Simulation summary

formula  symmetry  system  functional  remark  result  experiment
tantalum trialuminide  -  (100)-oriented slab, about 8 Å thick, with In for the outermost Al  PBEsol  -  electronic density of states near the Fermi level (within about 0.2 eV) 0.609 states/eV per atom  -
CdZn5S4TeSe  #8  -  PBEsol  -  CBM effective mass 0.13 m0  -
Al2SeS  R3m  sheet, 3 layers  LDA  -  cleaving energy 0.13 J/m2  -
ordered Ta0.5Nb0.5N  -  (10-10)-oriented slab, about 10 Å thick, with P for the outermost N  PBEsol  -  work function Φ 4.97 eV  -
SnCSi6  #111  indium incorporated on the silicon sublattice (next to 4 Si), 4.17% In  LDA  -  calculated ε(lowest unoccupied) − ε(highest occupied) 0.000 eV  -
ScCu2InO4  #164  (11-20) facet, 6.4 Å film  MACE-MPA-0 (machine-learned potential)  -  surface formation energy 0.86 J/m2  -
PtSeTe  #156  bromine incorporated on the selenium sublattice, 1 in 9  r2SCAN+rVV10  -  electronic density of states near the Fermi level (within about 0.4 eV) 0.310 states/eV per atom  -
GeSn2SiO8  Pmmm  -  LDA  -  CBM effective mass 0.25 m0  -
beta-trisilicon tetranitride  -  (0001) facet, 4.4 Å film  WC  doubtful: it includes the strain energy of another functional's geometry  surface formation energy 3.00 J/m2  Si3N4 (phase not stated): mean surface energy 1.8 J/m² (powder, clean, not oxidised)
ordered Mg0.5Zn0.5Se  #123  -  PBE  doubtful  electronic density of states near the Fermi level (within about 0.4 eV) 0.128 states/eV per atom  -
InGaNAs  #156  -  LDA  -  electronic density of states near the Fermi level (within about 0.4 eV) 0.116 states/eV per atom  -
ordered PtSe0.25S1.75  #156  -  r2SCAN+D3(BJ)  -  hole effective mass (harmonic mean over directions) 0.962 m0  -
C15 HfZn2  #227  -  PBE  doubtful  electronic density of states near the Fermi level (within about 0.4 eV) 0.909 states/eV per atom  -
CsRb2Sn3Br9  P-3m1  -  SevenNet-0 (machine-learned potential)  -  highest Gamma-point phonon wavenumber of the calculated cell 150.1 cm⁻¹  -
TiSi  Cmmm  (010) surface, 8.3 Å film  MACE-MPA-0 (machine-learned potential)  -  surface formation energy 1.23 J/m2  -
rutile vanadium(IV) oxide  #136  (100) facet, 6.8 Å film  PBEsol  -  work function Φ 5.71 eV  VO2 (P21/c): work function 4.81 eV